{"formula": "Y2ScIn2", "sg": "P4/mbm, #127", "case": "(101) slab, d_slab = 7.6 Å", "xc": "LDA", "theoretical band gap [eV]": 0.00}
{"formula": "ordered In0.125Ga0.625Al0.25Sb", "sg": "P1, #1", "case": "neutral Al vacancy (site 1 of 2), 32-site supercell, all Δμ = 0 relative to the elemental phases", "xc": "HSE", "remark": "doubtful: it includes the strain energy of another functional's geometry", "formation energy [eV]": 2.82}
{"formula": "BaNiF6", "sg": "R-3m", "case": "(11-20) surface, 11.0 Å film", "xc": "HISS+SOC", "electron affinity [eV]": 6.72}
{"formula": "Ag4Te11SI4", "sg": "P1, #1", "case": "short dopant–dopant distance", "xc": "HSE", "theoretical widest gap near the Fermi level [eV]": 1.913, "theoretical gap between filled and empty levels [eV]": 1.913}
{"formula": "RhCo3Al4", "sg": "P4/mmm", "case": "Ni substituting for Rh, 1 in 4", "xc": "r²SCAN", "remark": "doubtful", "lattice constant a [Å]": 2.878, "lattice constant c [Å]": 11.35, "mean distance from the doped site to its 14 nearest neighbours [Å]": 2.685, "change in volume per atom [%]": -0.050}
{"formula": "B2 CoFe", "sg": "Pm-3m, #221", "xc": "r²SCAN", "density of states within about 0.4 eV of the Fermi level [states/eV per atom]": 0.411, "spin polarisation near the Fermi level [%]": -35.82, "largest spin moment on one atom [μB]": 3.092, "measured": "ordered moment = 3.05 μB (ordered CsCl type, for Fe, approximate)"}
{"formula": "MnFe5Pd2", "sg": "Pmmm, #47", "case": "neutral Fe vacancy (next to 10 Fe and 4 Pd), 32-site supercell, all Δμ = 0 relative to the elemental phases", "xc": "r²SCAN", "formation energy [eV]": 1.42}
{"formula": "tavorite-type HFeSO5", "sg": "C2/c", "case": "neutral S vacancy, 32-atom cell", "xc": "r²SCAN", "remark": "not the ground state", "net spin moment of the cell [μB]": 18, "largest spin moment on one atom [μB]": 3.991}
{"formula": "Co2NiAg", "sg": "P4mm, #99", "xc": "GAM", "density of states within about 0.2 eV of the Fermi level [states/eV per atom]": 1.012, "mean Fermi velocity [10⁵ m/s]": 2.863, "spin polarisation near the Fermi level [%]": -72.02, "largest spin moment on one atom [μB]": 1.853}
{"formula": "La2AsTe", "sg": "R-3m", "xc": "HSE12", "density of states within about 0.4 eV of the Fermi level [states/eV per atom]": 0.327}
{"formula": "NaBeAs", "sg": "P63/mmc, #194", "case": "Na-site Sr, substitution level 1/8", "xc": "HSE", "theoretical widest gap near the Fermi level [eV]": 1.561, "theoretical gap between filled and empty levels [eV]": 0.000}
{"formula": "BaSrPt", "sg": "F-43m, #216", "case": "Pt-site Au, substitution level 1/8", "xc": "r2SCAN+rVV10", "remark": "doubtful", "net spin moment of the cell [μB]": 0.500, "largest spin moment on one atom [μB]": 0.047}
{"formula": "germanium ditelluride", "sg": "P-3m1, #164", "xc": "SCAN+rVV10", "volume [Å³/atom]": 26.7}
{"formula": "V5Al2", "sg": "C2/m, #12", "xc": "PET-OMat-S (machine-learned potential)", "shear modulus (Hill average) [GPa]": 65.26, "Young's modulus (Hill average) [GPa]": 171.5, "Poisson's ratio (Hill average)": 0.314, "longitudinal speed of sound in a polycrystal [km/s]": 6.801, "transverse speed of sound in a polycrystal [km/s]": 3.541, "elastic Debye temperature [K]": 488.7}
{"formula": "SrY2F8", "sg": "P4/mmm, #123", "case": "F-site O, substitution level 1/24", "xc": "GGA-PBEsol", "remark": "doubtful", "theoretical widest gap near the Fermi level [eV]": 5.032}
{"formula": "In3NP2", "sg": "Cm, #8", "case": "neutral N vacancy (site 1 of 2), 36 atoms per supercell", "xc": "SCAN+rVV10", "theoretical gap between filled and empty levels [eV]": 0.000}